PET-MAD-S 1.6 (machine-learned potential) predicts that Zn5SeTe4 (Cm, No. 8) (remark: without LO-TO splitting) has a maximum zone-center phonon frequency (no LO-TO splitting) of 205 cm⁻¹.
SOGGA11 predicts that TlHgInCl6 (P312, No. 149) (remark: doubtful: it relaxed to a cell whose proportions differ from the given one's by over 8%) has a CBM effective mass of 1.24 mₑ.
DFT (r2SCAN) predicts that Mo at the Co position in Heusler FeCo2Ge (1 out of 16) has an electronic density of states near the Fermi level (within about 0.4 eV) of 0.239 states/eV per atom, a spin polarization ratio near the Fermi energy of 50.65 %, a total magnetic moment per cell of 45 μ_B and a highest spin moment of any atom of 3.134 μ_B.
DFT (r2SCAN) gives a neutral vacant Zr site in K2Ag2ZrS4 (C2, No. 5) (36-atom supercell, elemental reference states) (remark: doubtful: it includes the strain energy of another functional's geometry) a formation energy of 8.48 eV.
DFT (r2SCAN) gives the (11-20) surface plane of InSnBr3 (R3c, No. 161) (thickness t = 11.9 Å) (remark: doubtful: the cells may differ in a second way, such as a distortion that only some of them made, so their differences needn't come from the stated change) an electron affinity (EA) of 3.47 eV.
DFT (PBEsol) predicts that F at the O position (4-fold site) in Y2Zr2O7 (C2/m, No. 12) (1 out of 21) has a substitution energy E_sub of 1.81 eV.
BEEF-vdW predicts that a (110) film of MgCu2In (about 11 Å thick, with Zn for the outermost Cu) (remark: doubtful) has an E_vac − E_F of 4.25 eV.
rVV10 predicts that a two-dimensional (2D) nanosheet of SnB2O3F2 (P31m, No. 157) (5-layer slab) has a cleavage energy E_cl of 2.98 J/m^2.